Calculated properties

At the r2SCAN level, HgAlSbSe in R3m shows a V/N of 29 Å³/atom. According to TM, MoNi5 in P-62m has a V/N of 11 Å³/atom. At the HSE06 level, LuFeSi in P4/nmm shows a V/N of 17 Å³/atom. At the r2SCAN level, Hf4ZrRh in P4/mmm (-0.5% uniaxial strain along [001]) shows a V/N of 21 Å³/atom. According to PBEsol, MnRu2Ga in R-3m has a V/N of 13 Å³/atom. At the PBEsol level, GaBi in I4/m (at 3 GPa) shows a V/N of 24 Å³/atom. At the PET-OMat-S (machine-learned potential) level, CrPd3 in I4/mmm shows a V/N of 15 Å³/atom. At the HSE12 level, Y2AuZn3 in P4mm shows a V/N of 20 Å³/atom. At the r²SCAN+D3(BJ) level, In4Ga2Se5S in P3m1 (at 8 GPa) shows a V/N of 23 Å³/atom. At the MACE-MPA-0 (machine-learned potential) level, Cs2Rb2KCuSb2 in R-3m (-2% biaxial strain in the (10-10) plane) shows a V/N of 41 Å³/atom. According to PBEsol, In2Al6AsPSb6 in Cm (-4.5% biaxial strain in the (001) plane) has a V/N of 27 Å³/atom. According to r²SCAN+D3(BJ), Cu2SnGeS6 in R3 has a V/N of 20 Å³/atom.